formula & system & theory & remark & surface-normal component of the infrared intensity per cell [km/mol] \\
\hline
α-cristobalite SiO$_{2}$(101) slab bearing 4.9 single silanols (≡Si-OH) per square nanometer of surface & band of the C-C stretch of CH bonded to two C and Hf (the lower in wavenumber of 2 such; one mode per cell) at the reacting site before the step O-Hf(C5H5)(NMe2)(OH)* + H2O → O-Hf(C5H5)(OH)2* + HNMe2 (earlier: HfCp(NMe2)3 binds at O-H and loses NMe2 as HNMe2, then H2O replaces the grafted group's NMe2 with OH, releasing HNMe2), cell area 1.6 nm² & rev-vdW-DF2 & not checked against measurements & 0.1 \\